{"compound": "Bi3 K1 Te1 Ti3", "space_group": "R3̄m, #166", "method": "r2SCAN, from the Fermi surface", "mean plasma energy ħω_p [eV]": 2.42}
{"compound": "Cu3 Na1 S1", "space_group": "P4/nmm, #129", "method": "r2SCAN+rVV10, from the Fermi surface", "mean plasma energy ħω_p [eV]": 3.04}
{"compound": "Ba2GeP", "space_group": "Pnma", "method": "r2SCAN+rVV10, from the Fermi surface", "mean plasma energy ħω_p [eV]": 1.65}
{"compound": "Ni4 P1", "space_group": "P4̄2₁c, #114", "method": "r2SCAN, from the Fermi surface", "mean plasma energy ħω_p [eV]": 2.96}
{"compound": "Ag1 Bi2", "space_group": "I4/mcm, #140", "method": "r2SCAN+rVV10, from the Fermi surface", "mean plasma energy ħω_p [eV]": 4.92}
{"compound": "Ni1 Si1 Zr1", "space_group": "Pnma, #62", "method": "r2SCAN, from the Fermi surface", "mean plasma energy ħω_p [eV]": 1.19}
{"compound": "C2 Sc1 W1", "space_group": "P6₃/mmc, #194", "method": "PBEsol, from the Fermi surface", "mean plasma energy ħω_p [eV]": 4.25}
{"compound": "Hf1 Ni2 Si2", "space_group": "I4/mmm, #139", "method": "r2SCAN, from the Fermi surface", "mean plasma energy ħω_p [eV]": 5.52}
{"compound": "In3 Y5", "space_group": "I4/mcm, #140", "method": "r2SCAN, from the Fermi surface", "mean plasma energy ħω_p [eV]": 2.07}
{"compound": "Ag1 Au7 Co1 Cu2 O2", "space_group": "P3m1, #156", "method": "r2SCAN+rVV10, from the Fermi surface", "mean plasma energy ħω_p [eV]": 6.39}
{"compound": "La4 Sb8 Zn3", "space_group": "P4̄2m, #111", "method": "r2SCAN+rVV10, from the Fermi surface", "mean plasma energy ħω_p [eV]": 4.23}
{"compound": "As2 Ca5 Ga6", "space_group": "R3̄m, #166", "method": "r2SCAN, from the Fermi surface", "mean plasma energy ħω_p [eV]": 1.39}
{"compound": "Pt5 Th3", "space_group": "P6̄2m, #189", "method": "r2SCAN, from the Fermi surface", "mean plasma energy ħω_p [eV]": 3.42}
{"compound": "La4RuCuI2", "space_group": "R-3m", "method": "r2SCAN, from the Fermi surface", "mean plasma energy ħω_p [eV]": 1.95}
{"compound": "C3 La3 V1", "space_group": "Cmcm, #63", "method": "r2SCAN, from the Fermi surface", "mean plasma energy ħω_p [eV]": 1.52}
{"compound": "Ni1 P1 S1", "space_group": "P2₁3, #198", "method": "r2SCAN, from the Fermi surface", "mean plasma energy ħω_p [eV]": 2.90}
{"compound": "B31 MnP", "method": "r2SCAN, from the Fermi surface", "mean plasma energy ħω_p [eV]": 2.57}
{"compound": "Ni1 Sc1", "space_group": "Pm3̄m, #221", "method": "PBE, from the Fermi surface", "mean plasma energy ħω_p [eV]": 6.26}
{"compound": "H7 K3 Pd3", "space_group": "Pmmm, #47", "method": "r2SCAN+rVV10, from the Fermi surface", "mean plasma energy ħω_p [eV]": 4.47}
{"compound": "In1 Sb2 Zr5", "space_group": "I4/mcm, #140", "method": "r2SCAN+rVV10, from the Fermi surface", "mean plasma energy ħω_p [eV]": 2.62}
{"compound": "NaSn2As2", "space_group": "R-3m", "method": "r2SCAN+rVV10, from the Fermi surface", "mean plasma energy ħω_p [eV]": 2.75}
{"compound": "Te3 Zr1", "space_group": "Cmcm, #63", "method": "r2SCAN, from the Fermi surface", "mean plasma energy ħω_p [eV]": 4.61}
{"compound": "Ge2 Y1", "space_group": "P6/mmm, #191", "method": "PBE, from the Fermi surface", "mean plasma energy ħω_p [eV]": 5.81}
{"compound": "Al1 B4 Mo1", "space_group": "P6/mmm, #191", "method": "r2SCAN, from the Fermi surface", "mean plasma energy ħω_p [eV]": 5.79}
{"compound": "Ca2LaPd2", "space_group": "R-3", "method": "r2SCAN, from the Fermi surface", "mean plasma energy ħω_p [eV]": 1.91}
{"compound": "Au1 Cl3 Cs1", "space_group": "P2/m, #10", "method": "r2SCAN, from the Fermi surface", "mean plasma energy ħω_p [eV]": 2.96}
{"compound": "Te4 Zr3", "space_group": "P6₃/m, #176", "method": "r2SCAN+rVV10, from the Fermi surface", "mean plasma energy ħω_p [eV]": 1.70}
{"compound": "Pt1 Sc1 Si1", "space_group": "Pnma, #62", "method": "PBE, from the Fermi surface", "mean plasma energy ħω_p [eV]": 3.66}
{"compound": "Ca3 N1 Na1", "space_group": "P3m1, #156", "method": "PBEsol, from the Fermi surface", "mean plasma energy ħω_p [eV]": 2.95}
{"compound": "Er1 Ni1 Si2", "space_group": "Cmcm, #63", "method": "r2SCAN+rVV10, from the Fermi surface", "mean plasma energy ħω_p [eV]": 4.77}
{"compound": "Ni2 Sb1 Te2", "space_group": "R3̄m, #166", "method": "r2SCAN+rVV10, from the Fermi surface", "mean plasma energy ħω_p [eV]": 6.03}
{"compound": "Pr1 Pt1", "space_group": "Pnma, #62", "method": "r2SCAN+rVV10, from the Fermi surface", "mean plasma energy ħω_p [eV]": 3.69}